Calculated properties

Compound; Space group; System; Method; Remark; Surface energy per unit area [J m⁻²]; experiment
CaLa2Ga; P4/mmm; (110) surface; DFT-r2SCAN; -; 0.5; -
Al3LiNa6Ge2O12; #1; (1-10) facet; DFT-r2SCAN; perhaps lowered by a distortion; 1.1; -
Nd3NS3; #62; (001) facet; DFT-r2SCAN; -; 0.5; -
InTlPtPdBa; #129; (111) facet; DFT-r2SCAN; -; 0.8; -
Ta4Ag2O11; #167; (11-20) facet; DFT-r2SCAN; -; 1.1; -
AlCu3Te3; #62; (121) facet; DFT-r2SCAN; -; 0.3; -
ZnCuTeI; #160; (11-20) facet; r²SCAN+rVV10; -; 0.4; -
chalcopyrite InCuS2; #122; (111) facet; r²SCAN+rVV10; may be polar; 0.8; -
B2 MgO; -; (100) facet; DFT-r2SCAN; perhaps lowered by a distortion; 4.1; MgO (periclase, Fm-3m): surface energy = 1.2 J/m² (single crystal, (100) face, 298 K, cleavage)
SnGe4; I41/a; (110) surface; r²SCAN+rVV10; -; 1.1; -
Cu3O4; #12; (100) facet; r²SCAN+U+rVV10; -; 0.3; -
LuTa2B6; R-3m; (10-12) surface; DFT-r2SCAN; -; 2.5; -